Computed values

| formula | symmetry | case | method | remark | change in the rigid work of separation per Mn atom (from the pure crystal's) [eV] | peak traction (in rigid separation, estimated at r2SCAN's peak opening) [GPa] | relative change in the peak traction (from the pure crystal's, estimated at r2SCAN's peak opening) [%] |
|---|---|---|---|---|---|---|---|
| Ir | Fm-3m | cleavage through a sheet of Mn on Ir sites in the (111) plane, 3.91 Mn per nm² or 1 per 4 primitive cells of the plane, neutral cell, cut between atomic planes 2.22 Å apart | RPBE on rescaled r2SCAN geometries | not checked against measurements | 0.08 | 35.9 | -3.8 |